With RPBE, we obtain for a single adatom of Ru on Cu(100) with one quarter of its top-layer sites taken by Pd (remark: the same calculation in r2SCAN+rVV10 missed its lab check on metal adatoms; the added element's arrangement is assumed) an adsorption energy relative to the free atom (negative = bound) of -3.091 eV.
Calculations on Mo–O bond scission in MoO* to give Mo* and O* on Si-terminated hexagonal MoSi₂(10-11) with rev-vdW-DF2 (remark: the saddle has no imaginary mode on a rigid slab; the barrier may be far too high, as the path may not begin at the reactant's lowest pose) yield a TS Mo···O distance (bond cleavage) of 2.91 Å, a Bader charge on the adsorbate in the transition state (net) of -1.29 e and a change in forward activation energy on including zero-point energy of -0.01 eV.
With HSE, we obtain for hydrogen interstitial near the heterointerface of an amorphous Al₂O₃ film on amorphous InGaZnO₄ (0.4 Å inside a-InGaZnO₄ from interface 2, coordinated by 1 O (q = +1) or 1 In (q = -1)) (remark: one site in one model; shallow levels aren't counted) a most stable charge state over the full E_F range of the a-InGaZnO₄ bandgap of 1 e.
Calculations on a Ga atom (bonded to 4 O; 3.11 Å from the defect) at an O vacancy holding one H (charge -1; as H on metal; the missing O was bonded to 2 In, 1 Ga and 1 Zn; nearest metals Zn at 1.8 Å, In at 1.8 Å, Ga at 1.9 Å, In at 2.7 Å and Ga at 3.3 Å) in amorphous InGaZnO4 (cooled at 270 K/ps) with r²SCAN (remark: not checked against measurements; a learned potential made the glass; it may ionize in a larger cell; metals trap two of the electrons, and in HSE06 such forms are almost never as stable as charge +1; includes a lasting rearrangement of the glass; without the cell's charged background, about 0.2 eV higher per unit of positive charge; with the core hole its sign may differ) yield an initial-state Ga 1s core-level shift (CLS) from the mean Ga binding energy in the defect-free film of 0.10 eV and a change in the atom's initial-state Ga 1s binding energy on introducing the defect of 0.08 eV.